DFT results

rhombohedral Ca₂SrLi₂O₄ [R-3m]
functional: an optimally tuned hybrid (PBE-based)
tuned SR EXX fraction: 28.2 %
spatial spread of the Wannier orbital on which the hybrid functional is tuned: 1.25 Å²

defect chalcopyrite Ga₂HgS₄
functional: an optimally tuned hybrid (PBE-based)
tuned SR EXX fraction: 26.2 %
spatial spread of the Wannier orbital on which the hybrid functional is tuned: 2.39 Å²

LuBr3 [R-3]
functional: an optimally tuned hybrid (PBE-based)
tuned SR EXX fraction: 45.4 %
spatial spread of the Wannier orbital on which the hybrid functional is tuned: 1.76 Å²

B1 CsH
functional: an optimally tuned hybrid (PBE-based)
tuned SR EXX fraction: 41.5 %
spatial spread of the Wannier orbital on which the hybrid functional is tuned: 2.58 Å²